Calculations on HfSnSi₂O₈ (I4̄m2, #119) (-1% axial strain in the [001] direction) with DFT-PBEsol yield a volume per atom of 11 Å³ per atom.
With AM05, we obtain for CuIn (Pm3̄m, #221) a volume per atom of 17 Å³ per atom.